Simulation summary

Within HSE06 on r²SCAN geometries, an O atom (bonded to 2 In and 1 Ga; 2.75 Å from the defect) at interstitial H (charge -1; as a hydroxyl; nearest metals In at 2.6 Å, In at 2.6 Å, Ga at 2.8 Å, Ga at 2.9 Å and In at 2.9 Å) in indium gallium oxide (amorphous, 2 In per 1 Ga) (remark: such values missed their lab check; a learned potential made the glass; it may ionize in a larger cell; metals trap two of the electrons, and in HSE06 such forms are almost never as stable as charge +1; includes a lasting rearrangement of the glass) is found to have a ¹⁷O C_Q of 5.20 MHz.

Within LAK on r²SCAN geometries, an O atom (bonded to 2 In and 1 Ga; 2.93 Å from the defect) at interstitial H (charge +1; as a hydroxyl; nearest metals In at 2.6 Å, In at 2.7 Å, In at 2.7 Å, In at 3.0 Å and In at 3.1 Å) in a-In–Ga–Zn–O with cation ratio In:Ga:Zn = 4:1:1 (remark: such values missed their lab check; a learned potential made the glass) is found to have a ¹⁷O C_Q of 5.12 MHz.

An O atom (bonded to 1 In and 2 Ga; 3.75 Å from the defect) at an O vacancy (charge +2; the missing O was bonded to 3 Ga; nearest metals Ga at 2.2 Å, Ga at 2.3 Å, Ga at 2.3 Å, Ga at 3.4 Å and In at 3.4 Å) in indium gallium oxide (amorphous, 1 In per 5 Ga) was studied in r²SCAN (remark: such values missed their lab check; a learned potential made the glass), where its ¹⁷O C_Q equals 5.92 MHz and its EFG asymmetry parameter η equals 0.27.

An O atom (bonded to 2 In, 1 Ga and 1 Zn; 2.82 Å from the defect) at an O vacancy (charge +2; the missing O was bonded to 2 In, 1 Ga and 1 Zn; nearest metals Ga at 1.6 Å, Zn at 2.1 Å, In at 2.6 Å, In at 2.8 Å and Zn at 3.4 Å) in a-In–Ga–Zn–O with cation ratio In:Ga:Zn = 2:1:2 was studied in LAK on r²SCAN geometries (remark: such values missed their lab check; a learned potential made the glass), where its ¹⁷O C_Q equals -2.53 MHz.